formula & case & method & remark & isotropic ¹¹⁵In HFCC [MHz] & principal value of A(¹¹⁵In) with the smallest magnitude [MHz] & ¹¹⁵In A-tensor principal value (middle by absolute value) [MHz] & strongest principal hyperfine coupling to the indium-115 nucleus [MHz] \\
\hline
amorphous InGaZnO$_4$ with a low mass density of 4.75 g cm⁻³ & In atom (neighbours O at 2.06, 2.11, 2.11, 2.20 and 2.23 Å; nearest metal Ga at 3.02 Å; 2.31 Å from the defect) at an O vacancy (charge +1; the missing O was bonded to 2 In and 1 Ga; nearest metals Ga at 1.7 Å, In at 2.3 Å, In at 2.3 Å, Ga at 3.3 Å and Zn at 3.3 Å) & LAK on r2SCAN geometries & not checked against measurements; a learned potential made the glass; the isotropic part lacks core polarization; this form is never the stable one in HSE06 & 203 & 199 & 201 & 210 \\